Computed values

BaCaY4O8 [F-43m] / WC / volume 17 Å³ per atom
Ti2RuNi2Al5 [P4/mmm], (101) face, t_film = 11.4 Å / HISS / theoretical band gap 0.0 eV